formula, case, method, remark, stable charge state with the Fermi level at the VBM of orthorhombic HfO2 [e], lowest-formation-energy charge state at the CBM of orthorhombic HfO2 [e]
H interstitial near the o-HfO2(100)/a-SiO2 interface, "z = 6.4 Å into a-SiO2 (z = 0 at interface 1), nearest bonded atoms 1 O at q = +1 and 1 Si at q = -1", HISS, one site in one model; shallow levels aren't counted; its depth differs with its charge, 1, -1
O vacancy near the o-HfO2(100)/a-Al2O3 interface, "2.8 Å inside o-HfO2 from interface #2, site with 4 Hf neighbours", TASK, one site in one model; shallow levels aren't counted; a nearby site is lower; a lower state of another sort isn't counted, 2, -2